Computed values

| compound | space group | system | functional | remark | surface energy σ [J/m^2] |
|---|---|---|---|---|---|
| hexagonal PdAg (11-20) surface | P-6m2, #187 | 4.2 Å film | r2SCAN | - | 1.5 |
| Mo4C3 | R3m | (11-20) surface, 7.5 Å film | LDA | doubtful: it includes the strain energy of another functional's geometry | 3.2 |
| orthorhombic Sr<sub>2</sub>Au<sub>2</sub>Al (100) surface | Fdd2, #43 | 8.1 Å film | LDA | doubtful: it includes the strain energy of another functional's geometry | 1.0 |
| RuNi3Cu2 | P3m1 | (11-20) surface, 7.6 Å film | PBEsol | - | 2.5 |